- trigonal TiW₃Si₂C₆ [P31m]: r²SCAN formation energy from the elements 0.2 eV/atom
- Ga3Al2Sb5 [I-4m2]: MACE-MPA-0+D3(BJ) (machine-learned potential) formation energy from the elements -0.1 eV/atom
- hexagonal NbBaO₃ [P6₃/mmc]: LDA formation energy from the elements -3.2 eV/atom
- Bi₂SrO₄, two-dimensional (2D) nanosheet: rSCAN (remark: doubtful: it includes the strain energy of another functional's geometry) formation energy from the elements -1.9 eV/atom
- rhombohedral GaAlBiYO₆ [R3]: GGA-PBE (remark: doubtful: it includes the strain energy of another functional's geometry) formation energy from the elements -2.3 eV/atom
- orthorhombic Ge₅Si [Imm2]: LAK (remark: doubtful: it includes the strain energy of another functional's geometry) formation energy from the elements 0.0 eV/atom
- orthorhombic PdSeS [Pca2₁]: GGA-PBE (remark: doubtful: it includes the strain energy of another functional's geometry) formation energy from the elements -0.2 eV/atom
- triclinic Si₅Ge₃ [P1]: rVV10 (remark: doubtful: it includes the strain energy of another functional's geometry) formation energy from the elements 0.2 eV/atom
- MgCuAg [Imma]: r²SCAN (remark: doubtful: it includes the strain energy of another functional's geometry) formation energy from the elements 0.0 eV/atom
- rhombohedral HfBaO₂ [R3m]: GGA-PBE formation energy from the elements -2.3 eV/atom
- hexagonal WHfN₂ [P6̄]: GGA-PBE formation energy from the elements -0.9 eV/atom
- Hg2AsI [R3m]: GGA-PBEsol formation energy from the elements -0.1 eV/atom